The (11-20) face of HgPbO3 [#148] (8.7 Å film) was studied in MS1 (remark: doubtful: it includes the strain energy of another functional's geometry), where its γ_surf equals 0.57 J m-2. Within HSE06 hybrid DFT, Sr2Sn3O8 [C2/m] is found to have a mean atomic volume of 14.9 Å^3/atom. A neutral Zn-on-Cd antisite defect (Zn_Cd) in CdZn3O4 [#166] (32-atom cell, from the pure elements) was studied in GGA-PBEsol, where its E_f equals -0.47 eV. Zr3Pt2PdZn3 [#157] was studied in HSE06 hybrid DFT, where its electronic density of states near the Fermi level (within about 0.4 eV) equals 0.506 states/eV per atom.